{"compound": "Ba2Pd6GaAs", "space_group": "R-3m", "method": "r2SCAN", "resistivity times mean free path along worst axis [×10⁻¹⁶ Ω m²]": 218}
{"compound": "SrRh2Si2", "space_group": "Fddd", "method": "r2SCAN", "resistivity times mean free path along worst axis [×10⁻¹⁶ Ω m²]": 74.7}
{"compound": "HfRhZn2", "space_group": "Pmmn", "method": "r2SCAN", "resistivity times mean free path along worst axis [×10⁻¹⁶ Ω m²]": 16.4}
{"compound": "Ti5TaSn2", "space_group": "I4/mmm", "method": "r2SCAN", "resistivity times mean free path along worst axis [×10⁻¹⁶ Ω m²]": 20.4, "spin polarisation of current [%]": 44}
{"compound": "Y2FePdC", "space_group": "P4/mmm", "method": "r2SCAN", "resistivity times mean free path along worst axis [×10⁻¹⁶ Ω m²]": 18.4}
{"compound": "BaGe₂Pd₂", "space_group": "Cmcm, orthorhombic", "method": "r2SCAN", "resistivity times mean free path along worst axis [×10⁻¹⁶ Ω m²]": 32.2}
{"compound": "HoInRh", "space_group": "P6̄2m, hexagonal", "method": "r2SCAN", "resistivity times mean free path along worst axis [×10⁻¹⁶ Ω m²]": 25.1}
{"compound": "EuCuAs", "space_group": "P63/mmc", "method": "r2SCAN", "resistivity times mean free path along worst axis [×10⁻¹⁶ Ω m²]": 122, "spin polarisation of current [%]": 94}